Task: estimate the ωB97M-V/SMD//B3LYP-D4 result for the first transition state in the aqueous cleavage of the Si-N bond of Si(NHSiH3)3-NH2 (a cluster model of silicon nitride) by HF with HCl (3 further explicit waters, etchant at 1 mol/L, its parts already together, associative path; at this point: Si-F forms and H transfer).
Answer: Wiberg bond order (WBO) of the silicon–nitrogen bond to the leaving group 0.53, IAO-derived charge of the silicon center 1.75 e, q<sub>IAO</sub>(leaving N) -0.78 e and Wiberg bond index of the forming Si–F bond 0.11

Task: estimate the ωB97M-V/SMD//B3LYP-D4 result for the first transition state in the aqueous cleavage of the Si-N bond of Si(NH2)2(OH)-NHSiH3 (a cluster model of silicon nitride) by F⁻ with NH4⁺ (3 further explicit waters, etchant at 1 mol/L, its parts already together, associative path; at this point: Si-F forms).
Answer: Wiberg bond order (WBO) of the silicon–nitrogen bond to the leaving group 0.77, IAO-derived charge of the silicon center 1.79 e, q<sub>IAO</sub>(leaving N) -1.19 e and Wiberg bond index of the forming Si–F bond 0.13